{"formula": "A-type La₂O₃", "case": "complex formed by a vacancy on the oxygen sublattice and a substitutional strontium impurity at the lanthanum site, charge 0, spin 1/2, on the O site with 6 La at a mean 2.73 Å, about Cs symmetry, nucleus: La with 7 O at 2.36 to 2.72 Å, 6.18 Å from the atom with the most spin", "xc": "PBEsol on HSE06 geometries", "remark": "the isotropic part lacks core polarization", "isotropic ¹³⁹La hyperfine coupling a [MHz]": 14.5, "axial ¹³⁹La hyperfine coupling b (A∥ = a + 2b) [MHz]": 0.19}